Computed values

Compound	Symmetry	Case	Theory	Voronoi spin population of the atom [electrons]
monoclinic HfO2	P21/c	O-site N neighboring Hf-site Zr, charge +2, spin 1/2, on the O site with 3 Hf at a mean 2.08 Å, about C1 symmetry, nucleus: Hf with 6 O at 2.05 to 2.23 Å and 1 N at 2.24 Å, 2.24 Å from the atom with the most spin	DD-PBE0 on HSE06 geometries	-0.004